Simulation summary

[PET-OMat-S (machine-learned potential)] orthorhombic PdAuSi₂ [Cmcm] (remark: doubtful: it relaxed to a cell whose proportions differ from the given one's by over 8%): mean atomic volume = 16 Å³/atom
[SCAN] hexagonal PdNi₃ [P6̄m2] (remark: doubtful: it includes the strain energy of another functional's geometry): ΔEf = 0.1 eV atom⁻¹
[DFT (PBE)] monoclinic Ga₄ZnHgS₈ [C2], under 1.5 GPa pressure: distance from sulfur to the furthest atom in its first coordination sphere = 2.546 Å, volumetric strain = -3.343 %
[r2SCAN meta-GGA] tetragonal AgLiBaGeSe₄ [I4̄]: frequency of the lowest Γ-point optical mode (negative values denote imaginary frequencies) = 37.27 cm^-1
[DFT (PBE)] tetragonal Ru₂TaTi [P4/mmm], same cell size and shape as TiWRu₂: mean density of states in a window of roughly ±0.2 eV centred on EF = 0.772 states/eV per atom, average vF = 4.173 10⁵ m/s
[r2SCAN meta-GGA] orthorhombic PtLa [Cmcm] (remark: doubtful: it includes the strain energy of another functional's geometry): ΔEf = -1.3 eV atom⁻¹ [observed: formation enthalpy -199 kJ/mol (298 K, high temperature calorimetry)]
[r2SCAN meta-GGA] cubic GaMg₂K [F4̄3m]: mean density of states in a window of roughly ±0.2 eV centred on EF = 0.509 states/eV per atom, average vF = 6.386 10⁵ m/s
[PBE+U] tetragonal MnLa₂O₄ [P4₂/ncm]: mean atomic volume = 15 Å³/atom